DFT results

Task: estimate the PBE0@PBE result for the (100) surface of ZrO2 (Pca21) (5.3 Å film).
Answer: computed bandgap energy 6.4 eV
As measured, bulk ZrO2 (phase not stated) has a band gap of 5.8 eV.

Q: What does r²SCAN give for a S_P center in LaNi2P2 (I4/mmm) (x_S = 10%)?
A: The mean density of states in a window of roughly ±0.4 eV centred on E_F is 0.614 states/eV per atom.

Task: estimate the PBEsol result for a (001)-oriented surface of germanium antimonide (GeSb) (Fm-3m) (slab thickness = 8.6 Å).
Answer: work function 4.4 eV

Q: What does rSCAN give for a (111)-oriented surface of NaTl-type LiCd (slab thickness = 3.8 Å) (remark: doubtful: it includes the strain energy of another functional's geometry)?
A: The E_surf is 1.0 J m⁻².

Q: What does PBEsol give for a v_Si^0 center (next to 4 Si) in SiGe (I-4m2) ((001)-oriented, in-plane biaxial strain of -0.8%, supercell size 30 atoms)?
A: The mean radial displacement of the defect's first coordination shell (positive outward) is -0.470 angstrom and the displacement d_max of the most displaced host atom is 0.480 angstrom.

Task: estimate the r²SCAN result for TaMoC2 (P-6m2).
Answer: ΔH_f -0.3 eV/atom

Task: estimate the r2SCAN+D4 result for InGaSe2 (P-3m1) (remark: doubtful: it includes the strain energy of another functional's geometry).
Answer: ΔH_f -0.6 eV/atom

Q: What does r²SCAN give for an O_i^0 center in α-tin (Fd-3m) (simulation box of 32 atoms)?
A: The displacement d_max of the most displaced host atom is 0.443 angstrom.

Task: estimate the PBEsol result for W2S3Se (Cm) (remark: doubtful).
Answer: electron effective mass 0.51 mₑ

Q: What does BLYP give for a (10-10)-oriented surface of molybdenum mononitride (MoN) (P63/mmc) (slab thickness = 4.9 Å)?
A: The work function is 4.0 eV.
In the lab, MoN (phase not stated) shows a work function of 5.33 eV (capacitor top electrode material).

Q: What does revPBE give for an isolated sheet of BiAs2SbSe3Te3 (remark: doubtful: it includes the strain energy of another functional's geometry)?
A: The ΔH_f is -0.1 eV/atom.

Q: What does LDA give for a (110)-oriented surface of bcc iron (slab thickness = 5.9 Å) (remark: doubtful: it includes the strain energy of another functional's geometry)?
A: The E_surf is 3.4 J m⁻².
In experiments on Fe (Im-3m), the mean surface energy is 2.1 J/m² (generally measured just below the melting point).

Task: estimate the PBEsol result for a (11-20)-oriented surface of Ge3C (P-6m2) (slab thickness = 7.2 Å).
Answer: mean distance to the closest neighbouring atom 2.095 angstrom, film thickness measured between the outermost atomic centers 7.043 angstrom and minimum atomic pair distance r_min 1.352 angstrom

Task: estimate the PBEsol result for an Y_Sr center in tetragonal strontium hafnate (I4/mcm) (1 in every 6 substituted).
Answer: unit cell dimension a 5.677 angstrom, c-axis lattice parameter 8.248 angstrom, average distance from the dopant site to its 8 nearest neighbors 2.603 angstrom and per-atom volume change ΔV/V_0 -1.078 %

Task: estimate the PBE result for SbCrO3 (R32).
Answer: volumetric mass density 5.865 g cm⁻³, mean distance to the closest neighbouring atom 2.087 angstrom, unit cell dimension a 5.518 angstrom, c-axis lattice parameter 14.29 angstrom and mean nearest-neighbour (NN) distance of antimony for a coordination number of 6 2.316 angstrom

Q: What does PBEsol give for the (010) surface of TiSi (Cmmm) (8.2 Å film)?
A: The E_surf is 1.4 J m⁻².

Q: What does SevenNet-l3i5+D3(BJ) (machine-learned potential) give for Cd2Br3Cl (Fmm2)?
A: The mean atomic volume is 32 Å^3/atom.

Task: estimate the LDA result for sodium (Na) (Im-3m) (remark: doubtful).
Answer: mean density of states in a window of roughly ±0.4 eV centred on E_F 0.502 states/eV per atom

Task: estimate the SevenNet-l3i5 (machine-learned potential) result for TaNbB2 (Amm2).
Answer: lowest Γ-point phonon frequency excluding acoustic modes (imaginary reported as negative) 168.3 cm-1

Q: What does PBE+D3(BJ) give for a H_i^0 center in WMoTe4 (P-6m2) (simulation box of 24 atoms)?
A: The computed largest eigenvalue gap in the neighborhood of the Fermi level is 0.442 eV and the computed highest occupied to lowest unoccupied eigenvalue gap is 0.000 eV.

Q: What does PBE give for a (11-20)-oriented surface of RbLaO2 (R-3m) (slab thickness = 7.5 Å)?
A: The E_surf is 0.7 J m⁻².

Q: What does PBEsol give for TaNbCS (Imm2)?
A: The lowest Γ-point phonon frequency excluding acoustic modes (imaginary reported as negative) is 160.6 cm-1.

Task: estimate the PBE+D3(BJ) result for a La_Hf center in 1T-hafnium disulfide (1 in every 9 substituted).
Answer: unit cell dimension a 3.673 angstrom, c-axis lattice parameter 5.586 angstrom, average distance from the dopant site to its 6 nearest neighbors 2.841 angstrom and per-atom volume change ΔV/V_0 1.076 %

Q: What does PBEsol give for the (110) surface of TaTe4 (P4/mcc) (13.8 Å film)?
A: The E_surf is 0.3 J m⁻².